DFT (PBEsol) run on IrPdNi2Si2Ge2 (Pm) finished: ⟨d⟩ from the Ir site to its 10 NNs = 2.605 angstrom
DFT (r2SCAN) run on PtIrSi2 (Pm) finished: ⟨d⟩ from the Ir site to its 10 NNs = 2.645 angstrom
DFT (r2SCAN) run on IrNi3SiGe3 (Pm) finished: ⟨d⟩ from the Ir site to its 10 NNs = 2.597 angstrom
DFT (PBEsol) run on Ir4SiGe3 (Cm) finished: ⟨d⟩ from the Ir site to its 10 NNs = 2.663 angstrom